{"compound": "zirconium titanium oxide (ZrTi₃O₈)", "space_group": "I-42m", "method": "DFT-PBEsol", "highest Γ-point phonon frequency of the simulation cell [1/cm]": 781.5}
{"compound": "Al₃As₃GaP", "space_group": "Amm2", "method": "DFT-PBE", "highest Γ-point phonon frequency of the simulation cell [1/cm]": 390.5}